Computed values

H-covered Si(001)-(2×1) with rebonded SB step edges, apart from the reacting sites, reaction SnH4(g) → SnH3* + H* (dissociative adsorption) at two neighbouring rebonded atoms at a step's foot (bare Si and bare Si), surface cell area 4.73 nm² by r2SCAN+rVV10 (remark: not checked against measurements) -> reaction energy (from the separated reactants to the product) -2.80 eV
the reaction SiHN(CH3)2* → N(CH3)2* + SiH* on W(110) by rev-vdW-DF2 (remark: not checked against measurements) -> reaction energy (each species adsorbed separately) -0.41 eV
H<sub>2</sub>O_ads + O_ads → 2 OH_ads on the (111) surface of molybdenum by r2SCAN+rVV10//rev-vdW-DF2 (remark: not checked against measurements) -> reaction energy (each species adsorbed separately) -0.56 eV
loss of one H atom from adsorbed CH<sub>3</sub>C to the Al/Ir-terminated IrAl(110) surface, leaving CH<sub>2</sub>C* and H* by rev-vdW-DF2 (remark: not checked against measurements) -> reaction energy (each species adsorbed separately) 0.03 eV
a-TiO<sub>2</sub> with a surface OH coverage of 4.1 per nm², reaction Ru(tmm)(CO)3 → Ru(tmm)(CO)2* + CO (Ru(tmm)(CO)3 = tricarbonyl(trimethylenemethane)ruthenium) at a full inhibitor layer of acetic acid (bound by AcOH + OH* → C2H3O2* + H2O; 4.1 per nm²), 1.46 nm² surface unit cell by HSE06-D3(BJ)//r2SCAN+rVV10 (remark: not checked against measurements; one patch of a glass that a learned potential made) -> reaction energy (from the separated reactants to the adsorbed products) 0.64 eV, reaction energy (from the separated reactants to the separated products) 0.81 eV
MoBr<sub>2</sub>(ads) → MoBr(ads) + Br(ads) on MoSi<sub>2</sub>(112) (tetragonal, Si termination, O precoverage 12.1 nm⁻²), 1.24 nm² surface supercell by rev-vdW-DF2 (remark: this method puts whole depositions too far uphill; the surface itself rearranges; a bond is so stretched that an adsorbate may be little more than its pieces; the layer rearranges into a higher form than its reference, and a lower one may exist; the layer has a lower arrangement that the search missed; may include a further rebuilding of the surface; the products may have a lower form, or attract) -> reaction energy (each species adsorbed separately) 0.14 eV
Cu2O(100) with 5.6 bridging OH per nm² (a model of copper's native oxide), reaction MoCl5 → MoCl4* + Cl*, 1.43 nm² cell by HSE06-D3(BJ)//r2SCAN+rVV10 (remark: not checked against measurements; the product is barely a minimum) -> reaction energy (from the separated reactants to the adsorbed products) -2.15 eV
β-Si<sub>3</sub>N<sub>4</sub>(0001) surface terminated with 6.0 OH nm⁻² and 6.0 NH nm⁻², reaction O-H* + MoO2(acac)2 → O-MoO2(acac)* + Hacac (MoO2(acac)2 = bis(acetylacetonato)dioxomolybdenum), 1.50 nm² surface unit cell by ωB97M-V//r2SCAN+rVV10 (remark: not checked against measurements; the slab has a lower form) -> reaction energy (from the separated reactants to the adsorbed products) -1.10 eV, reaction energy (from the separated reactants to the separated products) -0.38 eV, desorption energy of the gaseous product 0.72 eV
the reaction cyclo[C(C)CCHCHCHCH]* → cyclo[C(C)CCCHCHCH]* + H* on Ru(10-15) by RPBE//rev-vdW-DF2 (remark: not checked against measurements) -> reaction energy (each species adsorbed separately) 0.38 eV
elementary step CH<sub>3</sub>N(CH<sub>2</sub>)CHCN(CH<sub>3</sub>)CH<sub>3</sub>* + O* → CH<sub>3</sub>N(CH)CHCN(CH<sub>3</sub>)CH<sub>3</sub>* + OH* on Co(0001) by optB88-vdW//rev-vdW-DF2 (remark: not checked against measurements) -> reaction energy (each species adsorbed separately) 0.25 eV
(0001)-oriented 4H-SiC whose topmost Si atoms each carry one chemisorbed H, reaction Si-H* + RuCp2 → Si-Ru(C5H5)* + CpH (RuCp2 = bis(cyclopentadienyl)ruthenium), 0.98 nm² surface unit cell by HSE06-D3(BJ)//r2SCAN+rVV10 (remark: not checked against measurements; on the hexagonally stacked one of this polytype's two terraces; the gaseous product is hardly bound there) -> reaction energy (from the separated reactants to the adsorbed products) 2.09 eV
methylated amorphous SiO2 (a model of SiOCH), with 2.8 Si-CH3 and 1.4 OH per nm², reaction O-H* + HfCp(NMe2)3 → O-Hf(NMe2)3* + CpH (HfCp(NMe2)3 = (cyclopentadienyl)tris(dimethylamido)hafnium), 1.45 nm² cell by optB88-vdW//r2SCAN+rVV10 (remark: not checked against measurements; one patch of a glass that a learned potential made; the gaseous product is hardly bound there; the slab may have a lower form) -> reaction energy (from the separated reactants to the adsorbed products) -0.85 eV